crystal, symmetry, case, functional, remark, vacuum work function [eV]
(101)-oriented tetragonal Sc2Cu2Bi surface, "P4/mbm, #127", film thickness 5.0 Å, DFT (LDA), -, 3.13
(100)-oriented tetragonal NbMo4 surface, "I4/m, #87", film thickness 10.6 Å, DFT (LDA), -, 4.45
(100)-oriented tetragonal ZrCo2P2 surface, "I4/mmm, #139", film thickness 3.7 Å, DFT-PBEsol, -, 4.81
Ti2SnN, -, "thin (11-20)-oriented layer, ≈8-Å-thick layer with the outermost Sn substituted by Si, indices in the ordered crystal's lattice basis", DFT-r2SCAN, doubtful, 3.59
(10-11)-oriented trigonal Na2ThAs2 surface, "P-3m1, #164", film thickness 10.3 Å, DFT-PBEsol, -, 4.43
(11-20)-oriented trigonal LaAlSi2 surface, "P-3m1, #164", film thickness 8.3 Å, rev-vdW-DF2, -, 3.63
(11-20)-oriented rhombohedral LaPd2Ga surface, "R-3m, #166", film thickness 6.6 Å, TM, -, 3.57
(100)-oriented tetragonal NbWMo3 surface, "I4mm, #107", film thickness 9.5 Å, r2SCAN+SOC, -, 3.95
monoclinic MoVS3Se, "Cm, #8", "2D sheet, N = 2 layers", vdW-DF3-opt1, doubtful, 6.15
Pd6InBi2, -, "(10-10) film, about 13 Å thick (on the ordered crystal's own axes), with Ag for the outermost Pd", DFT-PBEsol, -, 4.32
BaPt4Al4, -, "(101) film, about 8 Å thick (on the ordered crystal's own axes), with Zn for the outermost Al", BEEF-vdW, -, 4.48
(10-10)-oriented hexagonal BaY3Ru surface, "P6_3/mmc, #194", film thickness 20.2 Å, HISS, -, 2.66
(110)-oriented tetragonal VNiGa surface, "I4mm, #107", film thickness 3.8 Å, DFT (LDA), -, 4.48
(110)-oriented tetragonal NiFe surface, "I4_1/amd, #141", film thickness 9.9 Å, HSE12s, -, 3.91
Sc3Zr, -, "thin (0001)-oriented layer, approximately 8 Å thick, with Lu on the outermost Sc sites", MGGAC, -, 4.03
(11-20)-oriented rhombohedral Ba3Au surface, "R-3m, #166", film thickness 11.5 Å, MVS, -, 2.37
(110)-oriented tetragonal Mg2HfZn3 surface, "P4/mmm, #123", film thickness 8.9 Å, r2SCAN+D3(BJ)-ATM+SOC, -, 3.88
ZrAuGa, -, "thin (110)-oriented layer, approximately 13 Å thick, with Tl on the outermost Ga sites", DFT-PBEsol, -, 4.47
(11-20)-oriented trigonal CoCu3Al6 surface, "P3m1, #156", film thickness 6.1 Å, WC, -, 4.48
Ca2MgIn6, -, "(10-10) film, about 11 Å thick (on the ordered crystal's own axes)", DFT-r2SCAN, -, 3.53
ScFe4Si2, P42/mnm, "(001) surface, 7.4 Å film", DFT-PBEsol, -, 4.71
OsTe2, -, "(010) film, about 13 Å thick", DFT (LDA), -, 4.94
(110)-oriented tetragonal Mo3Cr4 surface, "I4/mmm, #139", film thickness 10.5 Å, DFT-PBEsol, -, 4.67
Nb2Cu, -, "thin (101)-oriented layer, approximately 8 Å thick, with Li on the outermost Cu sites", DFT-HSE06, -, 3.20
(110)-oriented tetragonal FePt4 surface, "I4/m, #87", film thickness 13.0 Å, HISS, "doubtful: the cells may be in different spin or electronic states, so their differences needn't come from the stated change", 5.15
(11-20)-oriented trigonal MgZn2O3 surface, "P-3m1, #164", film thickness 4.5 Å, OFR2, doubtful, 4.53
(11-20)-oriented hexagonal YPtP surface, "P-6m2, #187", film thickness 12.2 Å, DFT-r2SCAN, -, 4.04
(001)-oriented orthorhombic LaSn surface, "Cmcm, #63", film thickness 6.6 Å, DFT-HSE06, -, 3.05
(100)-oriented tetragonal YNi2Zn4 surface, "I4/mmm, #139", film thickness 9.5 Å, DFT-HSE06, -, 3.93
(010)-oriented orthorhombic MoCr surface, "Cmmm, #65", film thickness 8.5 Å, optB86b-vdW, -, 4.76
SrRh2Ga2, P4/nmm, "(100) surface, 4.3 Å film", DFT-PBEsol, -, 3.20
(11-20)-oriented trigonal ordered Sr0.5Ca0.5AuSn surface, "P-3m1, #164", film thickness 7.2 Å, DFT (LDA), -, 3.98